Simulation summary

Q: What does r²SCAN on r²SCAN+rVV10 geometries give for an N atom (in C6H19HfN4; bonded to 2 C and Hf; one of 2 alike) of the adsorbed product of the step O-Hf(NEtMe)3* + N2H4 → O-Hf(NEtMe)2(NHNH2)* + HNEtMe (earlier: Hf(NEtMe)4 binds at O-H and loses NEtMe as HNEtMe) on α-cristobalite SiO<sub>2</sub>(101) surface with 4.9 single silanol groups per nm² (coverage 0.61 per nm²) (remark: the product may have lower forms)?
A: The ground-state partial charge on N from Bader analysis is -1.30 e, the Bader charge on N in the core-hole state, including the charge of the hole is -1.20 e and the adsorbate's uptake of Bader electrons in response to core ionisation (overstates the charge transfer) is 0.12.

Task: estimate the HSE06 result for O_i in amorphous InGaZnO<sub>4</sub> generated with a cooling rate of 270 K/ps (at a site where it rests at charge 0 as a peroxide ion, with O bonded to Zn at 1.91 Å, Ga at 2.05 Å, and O bonded to Ga at 1.98 Å, Zn at 1.99 Å, Fermi level at the conduction band minimum, against ½O2) (remark: a learned potential made the glass; not checked against measurements, and a related check on crystals missed; one site in one model).
Answer: formation energy at charge 0 0.91 eV and formation energy at charge -2 -1.28 eV

Q: What does rev-vdW-DF2 give for Ru(cyclo[C(C(CH3)2)CHCHC(CH3)CHCH])(chd) adsorbed on Ru(0001) (chd: 1,3-cyclohexadiene) (remark: a bond is so stretched that an adsorbate may be little more than its pieces; some starts fell apart, so it may be short-lived)?
A: The Bader net charge Q<sub>ads</sub> is -0.53 e, the Δφ on adsorption at 1.59 nm² per adsorbate is -1.27 eV and the harmonic ν<sub>max</sub> of the adsorbate is 3087 1/cm.

Q: What does r²SCAN+rVV10 give for a free-standing (110) film of 16 cation layers cut from polar orthorhombic (Pca21) HfO2 (polar axis c, bare) (remark: not checked against measurements)?
A: The mean surface M–(μ_2-O) bond distance is 2.00 Å, the average q<sub>Bader</sub> of surface O bound to 2 cations is -1.26 e, the mean surface M–(μ_3-O) bond distance is 2.10 Å and the average q<sub>Bader</sub> of surface O bound to 3 cations is -1.31 e.